First-principles data

| formula | system | method | remark | result |
|---|---|---|---|---|
| CCHCHC adsorbed on Ir(111) precovered with 3.9 N per nm² | 1.03 nm² cell | RPBE//rev-vdW-DF2 | the same calculation in rev-vdW-DF2 missed its lab check on clean surfaces | E_f (vs. CH4(g), H2(g)) 6.12 eV; E_ads − E_ads(clean surface), positive if weaker 0.93 eV |
| H interstitial close to the Ge(001)/Al2O3 interface | 0.2 Å into the Ge from interface 1, the upper (001) face of Ge against Al2O3, bonded to 1 O at charge +1, bonded to 1 Ge at charge -1, Fermi level at the VBM of Ge, against H2 molecules | DFT-r2SCAN | one site in one model; not checked against measurements | E_form(q = -1) 0.52 eV |
| Ge vacancy near the interface of pseudomorphic Si on Si0.75Ge0.25(001) | 7.5 Å into the Si0.75Ge0.25 from interface 1, at a site bonded to 2 Ge + 2 Si, Fermi level at the VBM of Si0.75Ge0.25, against Ge | HISS | one site in one model; includes a wider rearrangement of the stack; not checked against measurements | E_form(q = +2) 3.89 eV; E_form(q = +1) 3.91 eV; E_form(q = 0) 4.26 eV; E_form(q = -1) 4.91 eV |
| interstitial Cu near the interface of amorphous HfO2 on amorphous In3GaZn2O8 | 0.5 Å into the amorphous In3GaZn2O8 from interface 2, bonded to 4 O + 1 Zn at charge +3, bonded to 2 O + 1 Zn at charge +1, Fermi level at the VBM of amorphous In3GaZn2O8, against fcc Cu | DFT-r2SCAN | one site in one model; includes a wider rearrangement of the stack; not converged with the cell's size; not checked against measurements | E_form(q = +3) -2.01 eV |